DFT results

Formula; System; Theory; Remark; Bond distance R(O–Mo) [Å]; Height above the topmost non-hydrogen atom of the adsorbate-free surface [Å]
HfO2(-111) (monoclinic, clean surface); O atom (bonded to Mo) of intact adsorbed MoOCl4, θ = 0.76 nm⁻²; r2SCAN+rVV10; -; 1.66; 2.0
bare In0.5Ga0.5As(110); O atom (bonded to Mo) of intact adsorbed MoO2Cl2, coverage 0.69 per nm²; r2SCAN+rVV10; the alloy is an ordered stand-in; 1.67; 2.3